Calculated properties

We ran DFT (r2SCAN) on Ta<sub>4</sub>Hf<sub>2</sub>Si<sub>3</sub>Ge (Amm2, orthorhombic) and found that its density of states within about 0.4 eV of the Fermi level is 0.269 states/eV per atom, its shear modulus (Hill average) is 127.2 GPa, its Young's modulus (Hill average) is 313.8 GPa, its energy of mixing from HfTa2Si2 and HfTa2Ge2 in the P4/mbm structure is -0.091 meV/atom, its Poisson's ratio (Hill average) is 0.233 and its longitudinal speed of sound in a polycrystal is 5.405 km/s.

We ran DFT (PBEsol) on the (101) face of Ga<sub>10</sub>PdLa<sub>2</sub> (I4/mmm, tetragonal) (slab thickness = 4.3 Å) and found that its surface energy is 1.0 J/m².

We ran DFT (r2SCAN) on Ni<sub>3</sub>RuY<sub>2</sub>P<sub>4</sub> (P-4m2, tetragonal) and found that its density of states within about 0.4 eV of the Fermi level is 0.425 states/eV per atom.

When PtTi<sub>2</sub>Ge<sub>2</sub> (P4/mbm, tetragonal) is calculated with HSE12s, the volume is 15 Å³ per atom.

When Ni<sub>4</sub>Pt<sub>3</sub>PdFe<sub>6</sub> (P1, triclinic) is calculated with hybrid DFT (HSE06) (remark: doubtful: it includes the strain energy of another functional's geometry), the energy of formation is -0.3 eV per atom.

We ran r²SCAN+SOC on the (100) face of NbYSi (P4/nmm, tetragonal) (slab thickness = 13.9 Å) and found that its density of states within about 0.2 eV of the Fermi level is 0.952 states/eV per atom.

When AlV<sub>2</sub>Ti<sub>3</sub> (Cmmm, orthorhombic) is calculated with PET-MAD-S 1.6 (machine-learned potential) (remark: doubtful: it relaxed to a cell whose proportions differ from the given one's by over 8%), the volume is 16 Å³ per atom.

When a neutral N vacancy in TaWCN (P-6m2) (32-atom cell, from the pure elements) is calculated with DFT (LDA) (remark: doubtful: it includes the strain energy of another functional's geometry), the defect formation energy is 5.0 eV.

We ran DFT (LDA) on the (100) face of WHfO<sub>4</sub> (P4/nmm, tetragonal) (slab thickness = 3.5 Å) and found that its surface energy is 1.4 J/m².

We ran r²SCAN+rVV10 on the (110) face of B<sub>2</sub>CS (I-42d, tetragonal) (slab thickness = 7.3 Å) and found that its surface energy is 2.0 J/m².

We ran DFT (LDA) on substitutional cadmium on the zinc site in ZnSr<sub>2</sub>S<sub>3</sub> (Pnma, orthorhombic) (site fraction 1/8) and found that its calculated widest gap near the Fermi level is 2.333 eV and its calculated gap between filled and empty levels is 2.333 eV.

We ran DFT (PBEsol) on In<sub>2</sub>TlRbI<sub>2</sub>Cl<sub>2</sub> (P2/m, monoclinic) (remark: doubtful) and found that its mean electron mass is 0.43 electron masses.

When the (110) face of NiPt<sub>2</sub>Co<sub>2</sub>Fe<sub>5</sub> (P4mm, tetragonal) (slab thickness = 7.6 Å) is calculated with DFT (PBEsol), the net moment is 1.9 μB per atom.

When the (001) face of Al<sub>6</sub>Au<sub>2</sub>Pd (Immm, orthorhombic) (slab thickness = 19.0 Å) is calculated with hybrid DFT (HSE06) (remark: doubtful: it includes the strain energy of another functional's geometry), the surface energy is 1.3 J/m².

We ran HISS on Ga<sub>3</sub>FeNb<sub>2</sub> (P6<sub>3</sub>/mmc, hexagonal) and found that its net moment is 0.4 μB per atom.

We ran B3PW91 on Hg<sub>3</sub>Cd<sub>3</sub>S<sub>2</sub>Se<sub>4</sub> (P1, triclinic) (remark: doubtful: it includes the strain energy of another functional's geometry) and found that its energy of mixing from Cd3SSe2 and Hg3SSe2 in the Cc structure is 0.130 meV/atom.

When the (001) face of Cu<sub>5</sub>Ag<sub>4</sub> (P-1, triclinic) (slab thickness = 17.5 Å) is calculated with r²SCAN+rVV10, the calculated band gap is 0.0 eV.

When the (11-20) surface of YScSb2 (P-3m1) (12.6 Å film) is calculated with DFT (r2SCAN), the mean distance to the nearest neighbour is 2.924 Å, the distance between the film's outermost nuclei is 10.78 Å and the shortest distance between two atoms is 2.814 Å.

We ran DFT (r2SCAN) on ordered Sr<sub>0.5</sub>Ca<sub>2.5</sub>Sn<sub>5</sub> (Amm2, orthorhombic) and found that its energy of formation is -0.6 eV per atom.

When InAuTe<sub>2</sub> (P2<sub>1</sub>, monoclinic) is calculated with PET-MAD-S 1.6+D3(BJ) (machine-learned potential), the lowest optical phonon at the zone centre (negative if imaginary) is 34.65 cm⁻¹.

When the (100) face of AcOCl (P4/nmm, tetragonal) (slab thickness = 4.2 Å) is calculated with hybrid DFT (HSE06), the ionization potential is 7.5 eV.

When Au3Zn (P-6m2) is calculated with DFT (r2SCAN), the lattice constant a is 2.954 Å and the lattice constant c is 8.903 Å.

We ran HSE03 on the (11-20) face of ScSH (P-6m2, hexagonal) (slab thickness = 3.5 Å) and found that its electron affinity is 5.4 eV.

When CrCs<sub>4</sub>SeS<sub>3</sub> (Cm, monoclinic) is calculated with PET-OMat-S (machine-learned potential), the energy of formation is -1.0 eV per atom.